First-principles data

NbAl3 (space group I4/mmm), W migration by the vacancy mechanism, starting from W on Al's site and a vacancy of Al, whose lowest pair has W moved to Nb's site, rich limits set by the pure elements or spontaneous vacancies, ignoring other compounds / r2SCAN meta-GGA (remark: this method missed its lab check; an upper bound; diffusion in real samples may be far faster) / activation energy of diffusion with equilibrium vacancies, Nb-rich: 2.48 eV / activation energy of diffusion with equilibrium vacancies, Al-rich: 3.12 eV